| crystal | symmetry | system | lab value | method | remark | result |
|---|---|---|---|---|---|---|
| GaP | No. 166 | - | GaP (zincblende, F-43m): density = 4.136 g/cm³ | LDA | - | crystallographic density D$_x$ 4.267 g/cc; average nearest-neighbor distance 2.268 angstrom; cell parameter a 3.793 angstrom; unit-cell edge length c 18.87 angstrom; minimum distance from Ga to any other atom 2.346 angstrom |
| HfZrWMo3 | R3m | -1.5% biaxial strain in the (0001) plane | - | optB86b-vdW | - | average DOS within approximately ±0.2 eV of the Fermi level 0.507 states/eV per atom |
| Lu2Cr2O7 | I41/amd | - | - | PBE+U | - | average volume per atom 11.1 Å^3/atom |
| Zn$_3$CdSe$_2$Te$_2$ | No. 6 | +1.2% (001) biaxial strain | - | r2SCAN | doubtful | m$_h$* (harmonic average over directions) 0.483 m0 |